Relaxed structures from a DFT study of a regular Si atom (as a self-trapping site) near the interface of SiO2 on Si(001)

They can include metastable forms and reference structures, such as a clean host or a free molecule. Learned potentials proposed many of the starting structures, and made any amorphous part.

A periodic cell (H6O86Si166, charge -1, net moment 1 μB), relaxed in r2SCAN:
258
Lattice="12.1738 0 0 0 12.1738 0 -0.3008 0.1299 29.8115" pbc="T T T"
O 5.977 6.072 0.093
Si 9.362 11.252 0.114
O 3.812 1.393 0.199
Si 2.462 8.95 0.407
Si 2.263 0.926 0.544
O 10.42 10.09 0.474
Si 4.49 5.556 0.642
Si 11.732 7.679 0.63
Si 7.117 10.572 0.631
Si 5.288 1.924 0.697
Si 11.91 3.908 0.732
Si 7.463 6.618 0.676
Si 9.561 3.287 0.889
O 9.887 0.313 1.002
Si 2.324 10.984 1.681
Si 3.522 7.343 1.825
Si 6.115 0.085 1.926
Si 7.205 8.592 1.93
Si 10.912 9.432 1.923
Si 1.121 2.437 1.951
Si 8.417 4.967 2.037
Si 12.106 5.869 1.978
Si 4.825 3.739 2.069
Si 9.665 1.4 2.214
Si 4.174 11.563 3.147
Si 5.328 8.012 3.241
Si 0.516 10.419 3.162
Si 2.923 3.142 3.316
Si 1.765 6.644 3.256
Si 9.042 9.096 3.329
Si 7.81 0.693 3.432
Si 11.583 1.788 3.449
Si 6.645 4.288 3.412
Si 10.253 5.556 3.385
Si 1.126 8.552 4.543
Si 3.548 1.223 4.565
Si 5.995 6.184 4.646
Si 4.755 9.807 4.632
Si 10.881 3.682 4.695
Si 2.367 4.921 4.723
Si 8.443 10.965 4.67
Si -0.046 12.113 4.722
Si 7.208 2.485 4.79
Si 9.654 7.346 4.759
Si 1.782 0.613 6.02
Si 5.336 1.836 6.025
Si 4.203 5.533 6.042
Si 11.524 7.975 6.02
Si 2.932 9.158 5.976
Si 6.596 10.37 6.015
Si 10.263 11.56 6.049
Si 9.068 3.076 6.081
Si 0.526 4.309 6.052
Si 7.803 6.738 6.063
Si 9.671 1.232 7.4
Si 1.146 2.457 7.372
Si 4.779 3.68 7.381
Si 8.432 4.906 7.417
Si -0.071 6.14 7.392
Si 3.569 7.358 7.379
Si 7.206 8.563 7.41
Si 10.88 9.758 7.421
Si 2.36 10.969 7.38
Si 5.99 12.197 7.381
Si 7.825 0.64 8.739
Si 11.496 1.861 8.748
Si 2.96 3.081 8.743
Si 1.754 6.73 8.75
Si 4.174 11.576 8.748
Si 6.601 4.275 8.759
Si 10.273 5.524 8.752
Si 5.39 7.94 8.769
Si 9.043 9.147 8.776
Si 0.533 10.397 8.76
Si -0.072 0.056 10.122
Si 3.564 1.248 10.099
Si 7.234 2.462 10.12
Si 10.899 3.697 10.112
Si 2.373 4.903 10.117
Si 5.989 6.096 10.139
Si 9.639 7.307 10.14
Si 1.124 8.552 10.099
Si 4.786 9.768 10.121
Si 8.437 10.999 10.107
Si 1.749 0.664 11.488
Si 5.394 1.848 11.453
Si 9.063 3.105 11.471
Si 0.569 4.279 11.477
Si 4.171 5.497 11.526
Si 7.816 6.68 11.514
Si 11.48 7.927 11.462
Si 2.951 9.14 11.45
Si 6.611 10.398 11.468
Si 10.261 11.627 11.461
Si 9.683 1.3 12.827
Si -0.032 6.104 12.817
Si 7.188 8.549 12.794
Si 10.834 9.767 12.776
Si 2.335 10.964 12.777
Si 5.999 12.226 12.834
Si 1.188 2.486 12.898
Si 4.808 3.64 12.853
Si 8.449 4.867 12.925
Si 3.534 7.348 12.861
Si 8.991 9.198 14.131
Si 0.501 10.326 14.101
Si 4.144 11.554 14.141
Si 7.833 0.748 14.171
Si 11.499 1.902 14.222
Si 10.359 5.514 14.199
Si 5.375 7.98 14.177
Si 3.053 3.011 14.296
Si 6.58 4.226 14.286
Si 1.738 6.697 14.262
Si 8.372 11.066 15.448
Si -0.098 12.154 15.431
Si 5.982 6.164 15.501
Si 9.723 7.404 15.451
Si 3.592 1.104 15.64
Si 10.927 3.713 15.645
Si 2.508 4.891 15.611
Si 1.053 8.548 15.571
Si 4.776 9.785 15.565
Si 7.157 2.393 15.757
Si 7.947 6.588 16.665
Si 10.281 11.441 16.733
Si 1.776 0.104 16.818
Si 2.831 9.36 16.832
Si 6.444 10.929 16.79
Si 8.895 3.555 16.895
Si 0.686 4.322 16.933
Si 11.254 8.47 16.9
Si 5.545 1.049 17.006
Si 4.31 5.574 17.027
O 8.298 5.065 17.161
O 10.737 9.964 17.285
O 2.323 10.825 17.351
O 0.405 5.78 17.61
H 4.803 4.36 17.748
H 10.034 0.154 17.902
O 7.844 7.617 17.932
O 1.262 0.768 18.219
O 1.042 3.36 18.213
O 3.067 8.43 18.182
O 6.891 10.161 18.191
O 9.244 3.102 18.438
O 11.355 7.849 18.413
Si 4.142 7.303 18.661
Si 11.718 6.348 18.848
Si 7.027 8.676 18.826
O 10.376 5.476 19.006
O 5.534 8.079 18.988
Si 1.585 2.098 19.057
Si 4.613 1.354 19.202
O 3.197 2.191 19.256
Si 9.673 4.153 19.602
O 4.343 12.028 19.813
O 3.709 6.72 20.144
O 5.62 2.148 20.201
O 0.429 6.326 20.183
O 7.832 8.812 20.221
O 8.399 4.639 20.444
O 0.79 1.985 20.467
O 10.761 3.425 20.516
H 2.142 11.012 20.58
O 6.063 5.719 20.803
Si 3.47 11.396 21.048
O 10.592 0.877 21.144
O 8.001 1.478 21.077
H 2.407 7.962 21.099
O 8.716 11.15 21.127
Si 11.539 2.203 21.194
Si 4.7 6.36 21.396
Si 6.552 2.036 21.515
Si 7.267 4.928 21.532
Si 8.123 9.702 21.538
Si 9.109 0.446 21.648
Si 0.544 6.933 21.669
O 4.212 10.102 21.68
O 1.73 8.021 21.782
O 6.731 3.521 22.135
O 11.326 7.646 22.06
O 3.347 0.353 22.206
O 5.067 7.703 22.206
O 3.996 5.248 22.332
O 6.726 9.828 22.332
O 9.203 9.04 22.521
O 5.865 1.076 22.638
O 0.774 5.663 22.647
Si 5.237 9.264 22.592
O 11.775 2.649 22.733
O 7.775 5.849 22.767
Si 4.338 1.137 23.207
O 3.901 2.687 23.169
O 9.965 4.574 23.205
Si 10.396 8.237 23.226
O 9.021 0.535 23.265
Si 3.873 4.233 23.586
Si 10.993 3.511 23.859
Si 8.951 5.654 23.863
O 9.74 7.039 24.108
Si 1.071 5.301 24.184
O 11.293 9.15 24.226
O 4.976 9.434 24.191
O 2.45 4.492 24.296
O 11.293 0.239 24.459
Si 9.841 0.933 24.591
O 4.245 0.453 24.68
O -0.1 4.323 24.747
O 5.041 4.512 24.68
O 10.086 2.522 24.754
O 1.138 6.666 25.029
O 1.694 11.996 24.958
O 4.799 7.054 25.126
O 8.379 5.113 25.264
Si 5.43 8.507 25.447
O 7.058 8.493 25.593
Si 0.218 12.162 25.605
Si 11.177 9.38 25.836
Si 3.084 12.277 25.757
O 9.058 0.437 25.89
Si 4.94 5.623 25.858
O 9.583 9.427 26.089
O -0.247 10.755 26.299
Si 1.117 7.377 26.48
O 2.261 8.522 26.496
O 0.313 1.323 26.559
O 11.863 8.137 26.636
Si 8.067 9.262 26.614
O 2.907 1.396 26.725
Si 7.742 5.075 26.743
O 6.275 5.751 26.747
O 3.308 11.004 26.721
O 3.667 5.257 26.761
O 7.448 10.748 26.807
O 4.817 8.974 26.875
O 7.444 3.552 27.175
Si 8.271 12.091 27.181
Si 3.322 9.479 27.255
Si 1.556 1.929 27.458
O 1.75 3.55 27.609
O 1.378 6.208 27.589
O 7.262 1.035 27.745
Si 2.474 5.008 27.814
O 8.729 5.873 27.754
O 8.164 8.464 28.012
Si 7.276 2.515 28.398
O 9.318 11.725 28.355
Si 8.736 7.15 28.793
O 3.018 9.383 28.84
O 1.269 1.209 28.88
H -0.164 4.274 29.132
O 5.882 2.609 29.231
H 6.037 10.492 29.192
O 8.555 2.797 29.337
O 3.161 5.159 29.271
O 10.269 7.426 29.31
O 0.669 8.457 29.799

A periodic cell (H6O86Si166, charge -1, net moment 1 μB), relaxed in HSE06:
258
Lattice="12.1738 0 0 0 12.1738 0 -0.3008 0.1299 29.8115" pbc="T T T"
O 0.967 8.331 0.021
O 5.982 6.083 0.123
Si 9.368 11.264 0.138
O 3.819 1.381 0.239
Si 2.459 8.955 0.423
O 10.43 10.114 0.511
Si 2.269 0.926 0.573
Si 5.296 1.918 0.721
Si 4.493 5.564 0.652
Si 7.465 6.626 0.701
Si 11.727 7.687 0.655
Si 7.128 10.576 0.659
Si 11.909 3.911 0.769
Si 9.562 3.299 0.926
O 9.874 0.335 1.015
Si 2.327 10.984 1.705
Si 3.522 7.347 1.838
Si 10.915 9.439 1.948
Si 6.118 0.082 1.953
Si 1.123 2.438 1.976
Si 12.104 5.877 2.002
Si 7.207 8.598 1.955
Si 4.826 3.743 2.078
Si 8.418 4.978 2.065
Si 9.662 1.406 2.238
Si 0.521 10.419 3.185
Si 4.176 11.562 3.165
Si 2.927 3.147 3.329
Si 1.767 6.647 3.271
Si 5.327 8.015 3.255
Si 9.044 9.098 3.35
Si 6.642 4.292 3.427
Si 10.254 5.563 3.408
Si 7.81 0.693 3.455
Si 11.585 1.786 3.466
Si 3.549 1.226 4.574
Si 1.13 8.552 4.557
Si 4.755 9.807 4.647
Si 10.882 3.683 4.705
Si 2.369 4.923 4.734
Si 5.993 6.187 4.656
Si 8.444 10.965 4.686
Si -0.046 12.113 4.739
Si 7.207 2.489 4.804
Si 9.655 7.35 4.778
Si 1.783 0.616 6.027
Si 5.334 1.837 6.032
Si 4.204 5.535 6.05
Si 11.527 7.977 6.032
Si 2.933 9.158 5.987
Si 6.596 10.37 6.026
Si 9.068 3.079 6.088
Si 0.526 4.31 6.057
Si 7.801 6.739 6.072
Si 10.263 11.56 6.061
Si 9.669 1.234 7.404
Si 1.146 2.459 7.374
Si 4.778 3.681 7.384
Si 8.431 4.908 7.42
Si -0.07 6.141 7.396
Si 3.57 7.358 7.385
Si 7.205 8.563 7.417
Si 10.881 9.759 7.429
Si 2.36 10.971 7.384
Si 5.989 12.199 7.385
Si 7.824 0.642 8.739
Si 11.495 1.863 8.746
Si 2.959 3.082 8.742
Si 4.173 11.578 8.749
Si 6.601 4.275 8.758
Si 10.273 5.525 8.751
Si 1.753 6.731 8.75
Si 5.39 7.94 8.771
Si 9.043 9.147 8.777
Si 0.533 10.4 8.761
Si -0.074 0.059 10.118
Si 3.563 1.25 10.095
Si 7.233 2.463 10.116
Si 10.898 3.698 10.107
Si 2.372 4.903 10.112
Si 5.987 6.095 10.134
Si 9.637 7.306 10.136
Si 1.123 8.553 10.093
Si 4.785 9.769 10.117
Si 8.437 11.001 10.102
Si 5.392 1.849 11.445
Si 2.949 9.14 11.44
Si 1.746 0.666 11.48
Si 9.062 3.106 11.462
Si 0.568 4.278 11.469
Si 4.169 5.496 11.517
Si 7.815 6.677 11.506
Si 11.479 7.927 11.453
Si 6.61 10.4 11.458
Si 10.26 11.63 11.452
Si 9.681 1.301 12.816
Si 4.804 3.64 12.843
Si -0.034 6.104 12.802
Si 3.532 7.348 12.846
Si 7.187 8.55 12.776
Si 10.833 9.769 12.76
Si 2.331 10.964 12.76
Si 5.999 12.228 12.822
Si 1.186 2.487 12.889
Si 8.445 4.864 12.915
Si 8.988 9.201 14.107
Si 0.5 10.325 14.082
Si 4.141 11.557 14.118
Si 7.83 0.751 14.158
Si 11.497 1.901 14.208
Si 10.357 5.511 14.18
Si 1.736 6.696 14.242
Si 5.374 7.981 14.154
Si 3.05 3.012 14.284
Si 6.575 4.224 14.272
Si 9.72 7.406 15.419
Si 8.372 11.067 15.426
Si -0.1 12.15 15.411
Si 5.979 6.166 15.477
Si 1.055 8.546 15.548
Si 4.773 9.788 15.532
Si 3.588 1.099 15.618
Si 10.923 3.712 15.627
Si 2.503 4.895 15.594
Si 7.147 2.392 15.743
Si 7.945 6.595 16.634
Si 10.282 11.43 16.711
Si 1.777 0.094 16.794
Si 2.837 9.356 16.804
Si 6.439 10.928 16.756
Si 8.886 3.562 16.873
Si 0.684 4.315 16.917
Si 11.253 8.461 16.868
Si 5.535 1.038 16.987
Si 4.31 5.573 17
O 8.295 5.072 17.123
O 10.74 9.953 17.25
O 2.328 10.818 17.319
O 0.399 5.759 17.613
H 4.801 4.357 17.715
H 10.037 0.136 17.885
O 7.846 7.628 17.896
O 3.085 8.424 18.146
O 1.268 0.754 18.196
O 1.055 3.337 18.175
O 6.876 10.157 18.155
O 9.221 3.113 18.418
O 11.346 7.836 18.376
Si 4.153 7.298 18.636
Si 11.703 6.343 18.833
Si 7.029 8.679 18.795
Si 1.586 2.083 19.033
O 10.363 5.473 18.996
O 5.545 8.067 18.961
Si 4.604 1.329 19.195
O 3.195 2.175 19.242
Si 9.662 4.15 19.586
O 4.321 12.015 19.82
O 3.724 6.717 20.119
O 5.625 2.11 20.187
O 0.399 6.335 20.175
O 7.835 8.83 20.186
O 0.778 1.976 20.436
O 8.402 4.636 20.446
O 10.75 3.406 20.482
H 2.127 11.007 20.611
O 6.078 5.733 20.804
O 10.585 0.871 21.142
O 7.995 1.46 21.099
H 2.398 7.955 21.065
O 8.717 11.145 21.14
Si 3.459 11.394 21.067
Si 11.531 2.195 21.171
Si 4.703 6.359 21.378
Si 6.542 2.021 21.511
Si 7.266 4.919 21.529
Si 8.117 9.694 21.519
Si 9.111 0.437 21.662
Si 0.531 6.955 21.651
O 1.708 8.053 21.727
O 4.205 10.109 21.705
O 6.713 3.513 22.106
O 11.321 7.662 22.06
O 3.343 0.356 22.219
O 5.04 7.699 22.202
O 4.003 5.236 22.301
O 6.718 9.804 22.307
O 9.186 9.021 22.503
O 5.852 1.081 22.645
O 0.785 5.697 22.634
Si 5.232 9.254 22.594
O 11.771 2.655 22.704
O 7.768 5.814 22.781
Si 4.329 1.142 23.219
O 3.894 2.69 23.178
O 9.968 4.571 23.209
Si 10.379 8.236 23.221
O 9.04 0.527 23.278
Si 3.877 4.241 23.568
Si 11.005 3.51 23.841
Si 8.951 5.641 23.869
O 9.726 7.034 24.094
Si 1.079 5.317 24.164
O 11.26 9.151 24.229
O 4.996 9.42 24.195
O 2.459 4.517 24.272
O 11.306 0.245 24.481
Si 9.855 0.935 24.602
O 4.238 0.464 24.693
O 10.107 2.522 24.745
O -0.081 4.324 24.715
O 5.043 4.53 24.658
O 1.144 6.669 25.025
O 1.696 11.998 24.979
O 4.8 7.059 25.156
O 8.402 5.109 25.282
Si 5.433 8.511 25.466
O 7.055 8.506 25.629
Si 0.224 12.156 25.627
Si 11.173 9.371 25.84
Si 3.085 12.281 25.774
O 9.074 0.451 25.906
Si 4.944 5.615 25.856
O 9.587 9.413 26.119
O -0.248 10.743 26.3
Si 1.126 7.372 26.476
O 2.262 8.522 26.509
O 0.322 1.305 26.595
O 11.871 8.13 26.627
Si 8.071 9.269 26.643
O 2.91 1.393 26.747
O 6.281 5.734 26.737
O 3.303 11.006 26.734
Si 7.753 5.076 26.756
O 3.682 5.221 26.76
O 7.47 10.762 26.826
O 4.809 8.988 26.885
O 7.459 3.56 27.206
Si 8.292 12.103 27.2
Si 3.314 9.484 27.268
Si 1.563 1.923 27.484
O 1.756 3.545 27.632
O 1.397 6.199 27.575
O 7.29 1.049 27.764
Si 2.488 5.001 27.817
O 8.721 5.891 27.767
O 8.162 8.476 28.042
Si 7.289 2.523 28.426
O 9.327 11.73 28.379
Si 8.734 7.158 28.813
O 1.283 1.213 28.909
O 3.005 9.389 28.852
H -0.17 4.27 29.168
H 6.046 10.497 29.224
O 5.894 2.592 29.256
O 3.176 5.176 29.27
O 10.262 7.433 29.339
O 8.555 2.823 29.371
